DFT results

crystal, space group, method, result
monoclinic intermetallic ZrNi3Zn9, C2/m, r²SCAN, σ_abs/V for a small spherical nanoparticle in water at λ = 400–700 nm 17 μm²/μm³; σ_abs/V for a small spherical nanoparticle in water at λ = 700–1350 nm 4.9 μm²/μm³
monoclinic barium scandium gallium oxide Ba6Sc2Ga4O15, P2/c, r²SCAN, r²SCAN energy gap without spin-orbit interaction 4.14 eV
tetragonal ordered W0.2Mo0.8, I4/m, r²SCAN, CIE 1976 lightness 81; colour parameter a* 1; b* -1; C* (CIELAB color) 1
monoclinic MgAg2P2S6, C2/c, r2SCAN+rVV10, average volume per atom 20.8 Å³/atom